Calculated properties

Q: What does hybrid DFT (HSE06) give for RhNbO₄ in I4₁md, no. 109?
A: The clamped-ion dielectric permittivity ε(∞) is 6.71, the refractive index n is 2.59, the birefringence Δn is 0.132, the reflectivity below the band gap is 0.196 and the optical polarizability is 10.5 Å³ per formula unit.

Task: estimate the DFT (r2SCAN) result for AgPtRhO₄ in Imma, no. 74 (T/K = 300).
Answer: 50% quantile of the κ_L-weighted phonon frequency distribution for a 100 nm grain size 141 cm^-1 and 90% quantile of the κ_L-weighted phonon frequency distribution for a 100 nm grain size 303 cm^-1